DFT results

## indium aluminum nitride (InAl5N6) (P3m1), (0001) in-plane biaxial strain of -2%
HSE06@PBE results
calculated direct band gap: 2.432 eV

## C15H26O3S (P1), pressurized to 1.5 GPa
GW (G0W0 from HSE06) results
calculated direct band gap: 7.480 eV

## GaAl5P4As2 (Cm), +2% (001) biaxial strain, out-of-plane dimension fixed
HSE06@PBE results
calculated direct band gap: 2.170 eV

## C6H6O4 (P2_1), pressurized to 2 GPa
r2SCANh results
calculated direct band gap: 4.240 eV